Simulation summary

Calculations on the aqueous-phase scission of the Si-O linkage by HF2⁻ in the Si(CH3)F2-OSiH3 cluster representing an organosilicate low-κ dielectric (3 additional explicit H₂O, etchant at 1 mol L⁻¹, associative reaction path) with r2SCAN-D4/SMD//B3LYP-D4 (remark: this method missed its lab check; the vibrations don't confirm a saddle) yield a TS2 free energy referenced to the free reactants (H-transfer step, T = 25 °C) of 35.4 kJ mol⁻¹ and a G(TS3, Si-O breaking) − ΣG(isolated reactants) at 25 °C of 46.1 kJ mol⁻¹.
With ωB97M-V/SMD//B3LYP-D4, we obtain for the aqueous cleavage of the Si-N bond of Si(CH3)3-NHSiH3 (a cluster model of SiCN) by two HF (3 further explicit waters, etchant at 1 mol/L, its parts already together, associative path) (remark: this method missed its lab check; in ωB97M-V/SMD it lies below a neighboring minimum, so is no barrier from that side) a ΔG of TS2 vs. separated reactants (Si–N cleavage, 25 °C) of 8.6 kJ mol⁻¹.
Calculations on Si–Si bond oxidation in SiHF2-SiH3 (Si cluster model) by aqueous ClO⁻ (3 additional explicit water molecules, 1 M etchant, stepwise oxidation) with r2SCAN-D4/SMD//B3LYP-D4 (remark: this method missed its lab check; no saddle was found, so a constrained structure stands in for it) yield a Gibbs energy of the second transition state relative to the separated reactants, Si–O forms and Si–O breaks, 25 °C of 32.5 kJ mol⁻¹.
Calculations on the aqueous cleavage of the Si-O bond of Si-OH at a corner of the cube Si8O12, whose other corners bear H (a cluster model of SiO2) by H3PO4 (3 further explicit waters, etchant at 1 mol/L, associative path) with LC-ωPBE-D3(BJ)/SMD//B3LYP-D4 (remark: this method missed its lab check; a structure keeps a stray imaginary mode; the vibrations don't confirm a saddle) yield a Gibbs free energy of TS2 (3 H transfers) relative to the separated reactants at 25 °C of 72.6 kJ mol⁻¹.
With ωB97M-V/C-PCM//B3LYP-D4, we obtain for the cleavage of the Si–Si bond in the Si cluster model SiH2(SiH3)-SiH3 by aqueous HF2⁻ (6 additional explicit H₂O, etchant at 1 mol L⁻¹, associative reaction path) (remark: this method missed its lab check; no saddle was found, so a constrained structure stands in for it) a TS2 free energy referenced to the infinitely separated reactants (Si–Si bond rupture and H transfer, 25 °C) of 109.9 kJ mol⁻¹ and a Gibbs free energy change from the separate reactants to transition state 3 (forming the Si–F bond and transferring H) at 25 °C of 112.4 kJ mol⁻¹.
Calculations on the aqueous oxidation of the Si-Si bond of Si(OH)3-SiH2BH3⁻ (a cluster model of boron-doped silicon) by peracetic acid (3 additional explicit water molecules, 1 M etchant, stepwise oxidation) with LC-ωPBE-D3(BJ)/SMD//B3LYP-D4 (remark: this method missed its lab check; in ωB97M-V/SMD it lies below a neighboring minimum, so is no barrier from that side) yield a TS2 free energy referenced to the free reactants (H-transfer step, T = 25 °C) of 80.6 kJ mol⁻¹.
Calculations on the aqueous cleavage of the Ge-O bond of Ge(GeH3)(OH)2-OGeH3 (a cluster model of germanium's native oxide) by water (3 further explicit waters, in pure water, associative path) with PBE0-D3(BJ)/SMD//B3LYP-D4 (remark: this method missed its lab check; in ωB97M-V/SMD it lies below a neighboring minimum, so is no barrier from that side) yield a ΔG of TS2 vs. separated reactants (Ge–O cleavage, 25 °C) of 41.5 kJ mol⁻¹.
Calculations on aqueous-phase Si–As bond cleavage of SiH2(OH)–AsH2 by the NH2O⁻ anion (cluster model of Si doped with As) (3 additional explicit H₂O, etchant at 1 mol L⁻¹, associative reaction path) with DLPNO-CCSD(T)/CBS//B3LYP-D4 plus ωB97M-V/SMD solvation (remark: this method missed its lab check; in ωB97M-V/SMD it lies below a neighboring minimum, so is no barrier from that side) yield a ΔG of TS2 vs. separated reactants (Si–As cleavage, 25 °C) of -13.1 kJ mol⁻¹.